{"compound": "trigonal TiWSi2C4", "space_group": "P3m1, #156", "method": "PET-OMAD-S (machine-learned potential)", "remark": "without LO-TO splitting", "highest optical phonon frequency at Γ [cm^-1]": 788}
{"compound": "tetragonal strontium nickel silicide (SrNiSi)", "space_group": "P4/nmm, #129", "method": "r2SCAN", "remark": "without LO-TO splitting", "highest optical phonon frequency at Γ [cm^-1]": 359}